Q: What does r²SCAN+rVV10 give for the monoclinic TiS3(001)/TiO2(100) (P42/mnm) interface?
A: The work of separation W_sep is 0.251 J/m^2, the shortest distance across the interface is 3.05 Å and the interface dipole potential step ΔV is -0.233 eV.

Q: What does r²SCAN+rVV10 give for the cubic PrMg2(111)/cubic LaMg2(111) interface?
A: The work of separation W_sep is 2.02 J/m^2, the shortest distance across the interface is 3.06 Å and the work function of PrMg2 minus that of LaMg2 is -0.592 eV.

Q: What does r²SCAN+rVV10 give for the tetragonal PbClF(001)/tetragonal LaSF(001) interface, fit 2?
A: The work of separation W_sep is 0.234 J/m^2, the shortest distance across the interface is 3.29 Å and the interface dipole potential step ΔV is -0.226 eV.

Task: estimate the r²SCAN+rVV10 result for the tetragonal NbPd3(001)/tetragonal Cu2ZnSnS4(100) interface (remark: this method failed a lab check: work of separation).
Answer: work of separation W_sep 2.66 J/m^2